Relaxed structures from a DFT study of these cases:
- MoO2Cl2 adsorbed on a full inhibitor layer of butanethiol (bound by BuSH → C4H9S* + ½ H2; 5.0 per nm²) on Mo(110), with half a layer of O in threefold hollows (2×1)
- the reaction MoO2Cl2 → MoO2Cl* + Cl* at a full inhibitor layer of butanethiol (bound by BuSH → C4H9S* + ½ H2; 5.0 per nm²) on Mo(110), with half a layer of O in threefold hollows (2×1)
- the reaction [C4H9S]* + MoO2Cl2 → Cl* + [C4H9S]MoO2Cl at a full inhibitor layer of butanethiol (bound by BuSH → C4H9S* + ½ H2; 5.0 per nm²) on Mo(110), with half a layer of O in threefold hollows (2×1)
- MoO2Cl2 adsorbed on a full inhibitor layer of butanethiol (bound by BuSH → C4H9S* + ½ H2; 5.0 per nm²), less one molecule per cell, on Mo(110), with half a layer of O in threefold hollows (2×1)
- the reaction [C4H9S]* + MoO2Cl2 → Cl* + [C4H9S]MoO2Cl at a full inhibitor layer of butanethiol (bound by BuSH → C4H9S* + ½ H2; 5.0 per nm²), less one molecule per cell, on Mo(110), with half a layer of O in threefold hollows (2×1)
- the reaction MoO2Cl2 → MoO2Cl* + Cl* at a full inhibitor layer of butanethiol (bound by BuSH → C4H9S* + ½ H2; 5.0 per nm²), less one molecule per cell, on Mo(110), with half a layer of O in threefold hollows (2×1)
- the reaction MoO2Cl2 → MoOCl2* + O* at a full inhibitor layer of butanethiol (bound by BuSH → C4H9S* + ½ H2; 5.0 per nm²), less one molecule per cell, on Mo(110), with half a layer of O in threefold hollows (2×1)

They can include metastable forms and reference structures, such as a clean host or a free molecule. Learned potentials proposed many of the starting structures, and made any amorphous part.

A slab (C36Cl2H81Mo105O15S9), relaxed in r2SCAN+rVV10 with the first 52 atoms held:
248
Lattice="13.7045 0 0 -5.4097 13.2607 0 0 0 30" pbc="T T F"
Mo 2.164 0.51 6
Mo 9.016 0.51 6
Mo -0.361 1.53 6
Mo 6.492 1.53 6
Mo 3.967 2.55 6
Mo 10.819 2.55 6
Mo 1.443 3.57 6
Mo 8.295 3.57 6
Mo -1.082 4.59 6
Mo 5.77 4.59 6
Mo 3.246 5.61 6
Mo 10.098 5.61 6
Mo 0.721 6.63 6
Mo 7.573 6.63 6
Mo -1.803 7.65 6
Mo 5.049 7.65 6
Mo 2.525 8.671 6
Mo 9.377 8.671 6
Mo 0 9.691 6
Mo 6.852 9.691 6
Mo -2.525 10.711 6
Mo 4.328 10.711 6
Mo 1.803 11.731 6
Mo 8.655 11.731 6
Mo -0.721 12.751 6
Mo 6.131 12.751 6
Mo 0 0 8.223
Mo 6.852 0 8.223
Mo 4.328 1.02 8.223
Mo 11.18 1.02 8.223
Mo 1.803 2.04 8.223
Mo 8.655 2.04 8.223
Mo -0.721 3.06 8.223
Mo 6.131 3.06 8.223
Mo 3.606 4.08 8.223
Mo 10.459 4.08 8.223
Mo 1.082 5.1 8.223
Mo 7.934 5.1 8.223
Mo -1.443 6.12 8.223
Mo 5.41 6.12 8.223
Mo 2.885 7.14 8.223
Mo 9.737 7.14 8.223
Mo 0.361 8.161 8.223
Mo 7.213 8.161 8.223
Mo -2.164 9.181 8.223
Mo 4.688 9.181 8.223
Mo 2.164 10.201 8.223
Mo 9.016 10.201 8.223
Mo -0.361 11.221 8.223
Mo 6.492 11.221 8.223
Mo -2.885 12.241 8.223
Mo 3.967 12.241 8.223
Mo 2.171 0.502 10.419
Mo 9.028 0.506 10.446
Mo -0.359 1.536 10.435
Mo 6.523 1.538 10.427
Mo 1.464 3.546 10.442
Mo 8.319 3.578 10.426
Mo 5.777 4.579 10.407
Mo 3.26 5.6 10.425
Mo 0.734 6.621 10.439
Mo 5.071 7.629 10.422
Mo 6.874 9.688 10.424
Mo 4.336 10.689 10.412
Mo -0.684 12.751 10.447
Mo 3.996 2.55 10.469
Mo 10.827 2.573 10.458
Mo -1.055 4.599 10.497
Mo 10.15 5.642 10.498
Mo 7.587 6.623 10.457
Mo -1.792 7.653 10.471
Mo 2.555 8.66 10.491
Mo 9.391 8.683 10.453
Mo 0.027 9.688 10.496
Mo -2.512 10.704 10.465
Mo 1.801 11.701 10.454
Mo 8.674 11.738 10.452
Mo 6.164 12.757 10.461
Mo 11.294 1.058 12.648
Mo 7.913 5.14 12.603
Mo 5.381 6.12 12.647
Mo 2.875 7.186 12.646
Mo 0.387 8.311 12.628
Mo 6.489 11.237 12.618
Mo -2.778 12.303 12.592
Mo 4.009 12.301 12.57
Mo 6.938 0.028 12.678
Mo 0.078 0.065 12.736
Mo 4.409 1.038 12.689
Mo 1.827 2.027 12.658
Mo 8.753 2.117 12.734
Mo 6.301 3.044 12.665
Mo -0.709 3.127 12.7
Mo 3.722 4.028 12.65
Mo 1.277 5.11 12.683
Mo 9.84 7.182 12.686
Mo 7.302 8.182 12.686
Mo -2.164 9.239 12.742
Mo 4.851 9.207 12.651
Mo 10.436 4.103 12.766
Mo 8.977 10.23 12.753
Mo -0.295 11.322 12.776
Mo -1.204 6.181 12.862
Mo 2.391 10.297 12.876
O 8.567 0.427 13.805
O 3.37 2.384 13.838
O 0.977 3.437 13.805
O 9.422 5.558 13.815
O 6.994 6.527 13.783
O 4.499 7.529 13.797
O 1.959 8.533 13.846
O 7.993 11.642 13.842
O 5.542 12.625 13.757
O 5.998 1.436 13.88
O -1.64 4.49 13.89
O -0.559 9.618 13.86
O -3.119 10.756 13.917
O -1.372 12.668 14.041
O 1.621 0.106 14.108
S 5.255 4.407 14.483
S -2.365 7.462 14.543
S 1.276 11.759 14.502
S 12.713 1.377 14.566
S 8.491 8.773 14.707
S 4.12 10.306 14.719
S 9.762 2.86 14.831
S 0.596 6.171 14.774
H 8.241 4.618 15.532
Mo -2.821 12.357 15.496
H 3.595 8.127 15.645
H 6.286 8.367 15.577
H 7.572 2.999 15.818
H 3.413 3.639 15.838
H 5.752 0.123 15.915
H 10.852 0.617 15.898
C 8.471 3.617 15.904
H 0.875 4.049 15.868
H -0.798 4.56 15.929
C 7.116 8.987 15.923
H 6.828 10.041 15.901
H 9.669 6.514 15.972
C 11.93 0.619 16.056
C 4.443 3.916 16.065
C 0.228 4.904 16.066
H 11.247 5.719 16.137
C 10.737 6.685 16.105
C 3.648 9.131 16.059
C 1.049 12.58 16.129
H 6.895 12.857 16.055
H 1.505 9.31 16.196
H 8.093 0.726 16.295
H 4.966 3.005 16.366
Cl -1.607 10.687 16.565
H 4.509 9.193 16.727
H 0.551 11.826 16.736
H 3.119 12.355 16.738
H 3.955 5.879 16.796
C 2.387 9.492 16.819
Cl -4.711 11.78 16.753
C 2.313 13.093 16.802
S 3.147 0.805 16.852
C 4.56 5.017 17.1
H 2.393 10.55 17.085
H -0.303 1.678 17.21
H 5.595 5.37 17.155
H 7.966 7.515 17.229
H -3.188 8.519 17.175
C 12.345 1.399 17.285
H 11.781 2.338 17.316
C 8.977 3.647 17.337
C -2.651 7.574 17.285
H -1.59 7.84 17.277
C 7.604 8.548 17.293
H 9.894 4.243 17.395
C 0.476 5.488 17.443
H 1.531 5.77 17.532
H 9.252 2.631 17.641
H -0.097 6.411 17.581
H 8.455 9.17 17.586
H 2.314 7.617 17.865
H 7.721 5.245 18.035
H 5.694 7.964 18.103
C 2.296 8.683 18.109
H 6.998 3.655 18.177
C 7.376 0.106 18.271
H 1.224 0.84 18.28
H 6.739 0.996 18.334
C 7.939 4.204 18.305
H 0.145 8.842 18.305
H 0.719 3.587 18.421
H -0.919 4.193 18.445
H 3.06 4.232 18.433
C 6.524 8.629 18.367
H 6.114 9.646 18.396
H 11.131 0.111 18.501
C 2.294 0.818 18.487
C 4.118 4.514 18.473
C 12.108 0.594 18.561
C 0.127 4.501 18.55
H 9.633 6.635 18.596
C 10.69 6.923 18.613
H 1.352 12.539 18.639
H 7.432 13.044 18.608
H 4.666 3.594 18.709
H -2.445 5.993 18.736
H 3.187 8.875 18.72
H -0.766 12.611 18.773
H 9.244 1.046 18.884
H 2.589 1.77 18.939
C 1.043 9.016 18.903
H -3.13 11.987 18.954
C 8.578 0.239 19.19
H 1.034 10.071 19.191
H 3.751 12.575 19.195
H 3.796 6.465 19.371
C -2.774 12.917 19.404
C 4.349 5.544 19.57
H 5.408 5.805 19.636
H 7.491 7.249 19.735
C 7.062 8.256 19.742
H -3.308 8.79 19.667
C -1.292 12.793 19.714
C 12.185 1.449 19.819
H 11.446 2.256 19.792
C 8.385 4.125 19.759
C -2.754 7.856 19.787
H 0.967 8.42 19.815
H -0.534 1.912 19.919
H 9.328 4.655 19.91
C 0.358 5.086 19.937
H -1.694 8.113 19.852
H 4.498 0.486 20.103
H 8.537 3.087 20.062
H 1.401 5.387 20.066
H -0.261 5.973 20.092
H 7.851 8.946 20.051
H 8.265 0.44 20.217
H -1.324 10.709 20.29
H -3.34 13.056 20.335
H 7.643 4.563 20.43
H 4.035 5.169 20.546
H 6.278 8.278 20.501
H 12.002 0.857 20.717
H 0.116 4.367 20.723
H 10.653 7.405 20.736
C -0.997 11.67 20.696
H 0.07 11.592 20.916
H -1.52 11.827 21.644

A slab (C36H81Mo104O13S9), relaxed in r2SCAN+rVV10 with the first 52 atoms held:
243
Lattice="13.7045 0 0 -5.4097 13.2607 0 0 0 27.5" pbc="T T F"
Mo 2.164 0.51 6
Mo 9.016 0.51 6
Mo -0.361 1.53 6
Mo 6.492 1.53 6
Mo 3.967 2.55 6
Mo 10.819 2.55 6
Mo 1.443 3.57 6
Mo 8.295 3.57 6
Mo -1.082 4.59 6
Mo 5.77 4.59 6
Mo 3.246 5.61 6
Mo 10.098 5.61 6
Mo 0.721 6.63 6
Mo 7.573 6.63 6
Mo -1.803 7.65 6
Mo 5.049 7.65 6
Mo 2.525 8.671 6
Mo 9.377 8.671 6
Mo 0 9.691 6
Mo 6.852 9.691 6
Mo -2.525 10.711 6
Mo 4.328 10.711 6
Mo 1.803 11.731 6
Mo 8.655 11.731 6
Mo -0.721 12.751 6
Mo 6.131 12.751 6
Mo 0 0 8.223
Mo 6.852 0 8.223
Mo 4.328 1.02 8.223
Mo 11.18 1.02 8.223
Mo 1.803 2.04 8.223
Mo 8.655 2.04 8.223
Mo -0.721 3.06 8.223
Mo 6.131 3.06 8.223
Mo 3.606 4.08 8.223
Mo 10.459 4.08 8.223
Mo 1.082 5.1 8.223
Mo 7.934 5.1 8.223
Mo -1.443 6.12 8.223
Mo 5.41 6.12 8.223
Mo 2.885 7.14 8.223
Mo 9.737 7.14 8.223
Mo 0.361 8.161 8.223
Mo 7.213 8.161 8.223
Mo -2.164 9.181 8.223
Mo 4.688 9.181 8.223
Mo 2.164 10.201 8.223
Mo 9.016 10.201 8.223
Mo -0.361 11.221 8.223
Mo 6.492 11.221 8.223
Mo -2.885 12.241 8.223
Mo 3.967 12.241 8.223
Mo 2.196 0.498 10.421
Mo -0.359 1.534 10.421
Mo 6.493 1.511 10.45
Mo 1.476 3.555 10.436
Mo 8.312 3.564 10.42
Mo 5.779 4.571 10.404
Mo 3.267 5.614 10.412
Mo 0.732 6.628 10.431
Mo -1.799 7.631 10.447
Mo 5.083 7.639 10.436
Mo 9.375 8.667 10.448
Mo 6.885 9.689 10.434
Mo 4.34 10.707 10.436
Mo 1.813 11.714 10.445
Mo 8.687 11.728 10.429
Mo 9.045 0.506 10.481
Mo 10.827 2.544 10.468
Mo 3.998 2.557 10.466
Mo -1.051 4.589 10.491
Mo 10.134 5.627 10.465
Mo 7.584 6.613 10.46
Mo 2.569 8.672 10.481
Mo 0.029 9.688 10.477
Mo -2.534 10.702 10.463
Mo -0.728 12.746 10.454
Mo 6.169 12.758 10.488
Mo 0.156 0.057 12.643
Mo 1.795 2.074 12.599
Mo -0.67 3.192 12.641
Mo 3.717 4.122 12.648
Mo 7.9 5.114 12.626
Mo 5.397 6.153 12.64
Mo 9.809 7.076 12.635
Mo 2.896 7.221 12.636
Mo 0.403 8.251 12.6
Mo -0.3 11.202 12.649
Mo 6.489 11.309 12.644
Mo 3.991 12.351 12.623
Mo 8.627 2.082 12.655
Mo 6.257 3.089 12.678
Mo 10.483 4.099 12.712
Mo 1.294 5.185 12.678
Mo 7.3 8.2 12.734
Mo -2.198 9.148 12.684
Mo 4.864 9.255 12.678
Mo 8.973 10.196 12.739
Mo -2.804 12.261 12.745
Mo 1.408 13.246 12.693
Mo 4.294 1.004 12.755
Mo 11.379 1.145 12.839
Mo -1.237 6.164 12.868
Mo 2.367 10.308 12.868
O 8.42 0.409 13.801
O 5.964 1.461 13.837
O 3.323 2.501 13.791
O 0.983 3.488 13.776
O 7.005 6.518 13.8
O 4.521 7.557 13.795
O 1.944 8.538 13.841
O -0.6 9.553 13.787
O -3.083 10.61 13.841
O 8.103 11.694 13.827
O 5.552 12.645 13.84
O -1.631 4.462 13.912
O 9.403 5.449 13.858
S 10.076 2.515 14.468
S -2.454 7.459 14.495
S 13.068 1.27 14.632
S 5.268 4.392 14.556
S 1.116 11.535 14.569
S 4.064 10.322 14.745
S 0.546 6.237 14.758
S 8.411 8.884 14.784
S -1.722 13.002 14.824
H 6.754 10.529 15.387
H 2.235 1.53 15.513
H 0.534 4.038 15.746
H 4.229 8.178 15.789
H -3.906 13.199 15.793
C 2.417 0.525 15.897
H 3.414 3.678 15.929
H 9.376 4.202 15.94
C 7.171 9.657 15.888
H -0.664 10.664 15.927
H 11.46 0.05 15.972
H 2.613 8.817 15.982
H 6.376 8.918 16.017
H 0.792 9.662 15.988
H 7.662 12.598 16.044
C 12.52 0.277 16.095
H 7.871 1.251 16.068
H 4.825 2.615 16.079
C 9.955 3.293 16.125
C 4.496 3.658 16.067
C 0.177 5.013 16.082
C 3.668 9.077 16.054
C 0.418 10.686 16.056
H -0.906 4.946 16.179
H 11.054 5.803 16.158
C 10.752 6.85 16.15
H 9.663 6.902 16.183
H 7.351 2.875 16.446
H 10.986 3.565 16.364
C 7.883 2.008 16.858
H -1.207 7.78 16.988
H 8.738 10.572 17.028
C 9.32 2.407 17.173
H 4.621 5.488 17.172
H 1.907 5.562 17.25
C -2.267 7.657 17.238
C 7.795 10.043 17.217
H 1.908 11.689 17.237
C 2.883 0.547 17.345
H 9.929 1.512 17.338
H 12.265 2.015 17.33
C 4.94 4.445 17.285
H 6.035 4.466 17.339
H -2.694 8.667 17.266
C 0.855 11.399 17.317
H 3.931 0.866 17.392
C 12.823 1.072 17.351
H 0.176 1.355 17.364
C 0.825 5.443 17.387
C 4.052 9.583 17.435
H 5.041 10.049 17.408
H 0.291 12.332 17.415
H -2.104 11.71 17.546
H 0.448 6.427 17.692
H 8.691 8.148 17.684
H 7.13 10.766 17.707
H 3.361 10.362 17.767
H 6.148 1.187 17.87
H 2.313 1.316 17.884
H -3.741 12.161 17.975
C 7.168 1.498 18.099
H 9.345 2.976 18.114
H 4.782 7.681 18.105
C -2.695 12.476 18.061
H 1.064 3.486 18.245
C 8.036 8.879 18.166
H 7.086 8.364 18.348
C 4.069 8.44 18.448
H 1.151 9.565 18.397
H 7.686 0.634 18.525
H 3.282 3.858 18.521
H -0.514 4.182 18.51
C 0.555 4.425 18.493
H -1.972 5.973 18.536
H 3.089 7.947 18.464
C 12.489 0.318 18.635
C 4.375 3.875 18.581
C -2.396 6.982 18.601
C 0.652 10.53 18.554
H 6.044 13.221 18.593
H 4.689 2.832 18.69
H -0.413 10.304 18.669
H 7.709 12.686 18.703
H 10.249 6.851 18.847
H 7.119 2.27 18.873
H 9.59 9.857 19.31
H -0.633 7.872 19.493
C 8.641 9.343 19.483
C -2.302 12.563 19.528
H -1.282 12.939 19.634
H 4.493 5.718 19.716
C -1.698 7.761 19.708
H 2.259 11.384 19.729
H 12.042 2.063 19.844
C 4.818 4.677 19.796
H -2.118 8.764 19.806
C 4.444 8.905 19.849
H 5.416 9.406 19.843
C 1.189 11.183 19.821
C 12.692 1.184 19.871
H 0.02 1.542 19.928
H 5.908 4.681 19.883
C 0.988 4.915 19.868
H 2.039 5.213 19.868
H 7.978 10.049 19.99
H -2.353 11.593 20.027
H 0.696 12.137 20.015
H -2.961 13.25 20.066
H 0.401 5.784 20.171
H 8.829 8.512 20.166
H 3.709 9.612 20.238
H 4.505 8.07 20.55
H 0.86 4.143 20.629
H 4.409 4.268 20.723
H -1.797 7.261 20.674
H 1.042 10.545 20.695
H 12.477 0.635 20.789

A slab (C36Cl2H81Mo105O15S9), relaxed in r2SCAN+rVV10 with the first 52 atoms held:
248
Lattice="13.7045 0 0 -5.4097 13.2607 0 0 0 30" pbc="T T F"
Mo 2.164 0.51 6
Mo 9.016 0.51 6
Mo -0.361 1.53 6
Mo 6.492 1.53 6
Mo 3.967 2.55 6
Mo 10.819 2.55 6
Mo 1.443 3.57 6
Mo 8.295 3.57 6
Mo -1.082 4.59 6
Mo 5.77 4.59 6
Mo 3.246 5.61 6
Mo 10.098 5.61 6
Mo 0.721 6.63 6
Mo 7.573 6.63 6
Mo -1.803 7.65 6
Mo 5.049 7.65 6
Mo 2.525 8.671 6
Mo 9.377 8.671 6
Mo 0 9.691 6
Mo 6.852 9.691 6
Mo -2.525 10.711 6
Mo 4.328 10.711 6
Mo 1.803 11.731 6
Mo 8.655 11.731 6
Mo -0.721 12.751 6
Mo 6.131 12.751 6
Mo 0 0 8.223
Mo 6.852 0 8.223
Mo 4.328 1.02 8.223
Mo 11.18 1.02 8.223
Mo 1.803 2.04 8.223
Mo 8.655 2.04 8.223
Mo -0.721 3.06 8.223
Mo 6.131 3.06 8.223
Mo 3.606 4.08 8.223
Mo 10.459 4.08 8.223
Mo 1.082 5.1 8.223
Mo 7.934 5.1 8.223
Mo -1.443 6.12 8.223
Mo 5.41 6.12 8.223
Mo 2.885 7.14 8.223
Mo 9.737 7.14 8.223
Mo 0.361 8.161 8.223
Mo 7.213 8.161 8.223
Mo -2.164 9.181 8.223
Mo 4.688 9.181 8.223
Mo 2.164 10.201 8.223
Mo 9.016 10.201 8.223
Mo -0.361 11.221 8.223
Mo 6.492 11.221 8.223
Mo -2.885 12.241 8.223
Mo 3.967 12.241 8.223
Mo 2.186 0.497 10.403
Mo -0.344 1.526 10.434
Mo 1.457 3.548 10.415
Mo 5.751 4.544 10.443
Mo 3.252 5.597 10.397
Mo 0.716 6.676 10.385
Mo 5.074 7.615 10.422
Mo -1.807 7.655 10.447
Mo 9.366 8.648 10.442
Mo 6.873 9.674 10.42
Mo 4.345 10.72 10.44
Mo 8.667 11.68 10.37
Mo -0.703 12.738 10.448
Mo 9.058 0.53 10.531
Mo 6.522 1.523 10.512
Mo 3.963 2.539 10.499
Mo 10.849 2.548 10.483
Mo 8.301 3.543 10.463
Mo -1.053 4.616 10.457
Mo 10.136 5.614 10.484
Mo 7.578 6.607 10.452
Mo 2.572 8.69 10.457
Mo 0.042 9.716 10.486
Mo -2.501 10.696 10.466
Mo 1.829 11.732 10.473
Mo 6.161 12.748 10.481
Mo -5.205 13.071 12.528
Mo -0.617 3.303 12.62
Mo 10.518 4.175 12.642
Mo 7.917 5.103 12.644
Mo 1.206 5.369 12.592
Mo 5.368 6.071 12.611
Mo 2.882 7.246 12.584
Mo 0.395 8.331 12.586
Mo -2.832 12.163 12.628
Mo 6.882 0.113 12.674
Mo 4.331 0.98 12.68
Mo 1.708 1.888 12.684
Mo 3.442 4.042 12.701
Mo 9.811 7.131 12.667
Mo 7.237 8.162 12.714
Mo -2.169 9.188 12.679
Mo 4.873 9.213 12.654
Mo 8.941 10.144 12.746
Mo 6.456 11.266 12.655
Mo 4.008 12.404 12.67
Mo 11.415 1.157 12.796
Mo 6.124 3.179 12.778
Mo 8.888 2.186 12.901
Mo -1.244 6.242 12.868
Mo 2.421 10.326 12.878
Mo -0.175 11.317 12.857
O 1.252 3.669 13.644
O 4.488 7.488 13.735
O 5.888 1.442 13.833
O 3.285 2.263 13.806
O 9.48 5.483 13.821
O 6.936 6.485 13.795
O 1.987 8.569 13.809
O -0.586 9.58 13.823
O -3.142 10.589 13.828
O 5.602 12.662 13.843
O -1.638 4.502 13.889
O 8.046 11.612 13.857
O 8.357 0.462 14.105
S -0.272 1.334 14.321
S -2.443 7.512 14.542
S -1.473 12.627 14.527
S 4.83 4.406 14.58
Cl 7.666 3.465 14.665
S 0.526 6.358 14.704
S 8.41 8.825 14.736
S 4.272 10.187 14.79
S 1.325 11.335 14.769
S 10.359 1.975 14.941
H 11.619 3.872 15.667
H 0.536 4.139 15.667
H 4.719 8.034 15.695
H 6.936 10.536 15.666
H 4.916 2.365 15.82
H 3.021 8.387 15.84
H 1.159 9.193 15.833
H 8.098 12.71 15.769
C 13.266 0.497 15.957
C 4.014 8.807 16.001
H -0.346 10.068 15.956
H -3.356 12.315 15.979
Mo 8.261 0.849 16.15
C 10.812 3.302 16.115
C 4.548 3.36 16.081
C 0.361 5.14 16.068
C 7.418 9.639 16.054
C 0.732 10.168 16.074
C -2.29 12.128 16.115
H 12.206 0.558 16.213
H 3.464 3.31 16.214
H 9.919 3.93 16.166
H 10.993 5.853 16.229
C 10.713 6.904 16.196
H 9.624 6.978 16.187
H -2.151 11.047 16.169
H 6.652 8.909 16.317
O 6.635 0.449 16.393
H -0.659 5.203 16.454
H 1.505 1.049 16.686
H 2.376 5.557 16.696
C 0.457 1.147 16.985
H 0.267 2.223 17.026
H 6.328 4.092 17.035
H 9.011 10.738 17.005
O 8.411 2.216 17.144
C 1.372 5.529 17.138
H -2.478 8.789 17.093
H -0.592 12.971 17.102
C 8.316 9.926 17.25
H 3.372 0.636 17.321
C 5.272 3.941 17.279
H -1.27 7.536 17.315
C -2.351 7.72 17.306
Cl 4.157 12.607 17.264
C -1.663 12.869 17.281
H 8.936 9.048 17.447
H 12.226 2.468 17.504
C 11.178 2.76 17.491
H 4.862 4.928 17.525
H 1.159 6.55 17.477
C 4.26 9.18 17.453
H 5.1 9.869 17.538
C 1.112 10.635 17.465
H 2.147 10.975 17.486
H 10.596 1.874 17.743
H 0.517 11.503 17.749
H 5.501 7.486 17.939
H 3.408 9.698 17.885
H 1.72 3.598 18.01
H 3.786 7.154 17.98
H 5.569 2.029 18.195
H 1.558 8.673 18.22
C 1.357 4.58 18.33
C 4.536 7.906 18.252
H -4.9 12.719 18.291
C 0.229 0.513 18.353
H 11.64 4.649 18.385
H -0.117 9.139 18.39
H 6.943 11.177 18.351
C 5.175 3.009 18.482
H 9.94 4.203 18.483
C 0.906 9.516 18.479
C 7.515 10.256 18.507
H -1.541 11.137 18.543
H 12.86 0.52 18.578
C 10.959 3.811 18.569
C -1.88 12.177 18.623
H 4.119 2.861 18.745
H 0.321 4.429 18.661
C -2.954 7.402 18.676
H 9.68 7.63 18.656
H 6.779 9.462 18.657
H 10.817 6.332 18.868
H -2.946 12.129 18.857
H 2.05 1.31 19.217
H 3.242 5.208 19.201
H 7.002 3.646 19.439
C 0.995 1.198 19.474
C 2.198 5.08 19.496
H -0.058 12.904 19.549
H 0.601 2.198 19.664
C 5.943 3.541 19.684
H -2.314 9.238 19.654
H 9.156 11.107 19.668
C 4.513 8.113 19.76
C -2.283 8.157 19.815
C 8.363 10.363 19.767
C -1.131 12.875 19.752
H 3.947 0.647 19.869
H 1.836 6.049 19.853
H -1.234 7.867 19.913
C 1.167 9.956 19.913
C 11.186 3.261 19.969
H 5.568 4.521 19.991
H 8.841 9.409 19.996
H 2.16 10.402 20.011
H 12.197 2.861 20.078
H 3.519 8.415 20.094
H 5.212 8.893 20.07
H 10.485 2.45 20.18
H 0.439 10.704 20.23
H 2.175 4.382 20.336
H 4.778 7.197 20.293
H 0.935 0.631 20.405
H 5.861 2.869 20.541
H 1.106 9.117 20.61
H 7.753 10.645 20.628
H 11.049 4.032 20.73
H -1.283 12.367 20.707
H -2.774 7.949 20.768
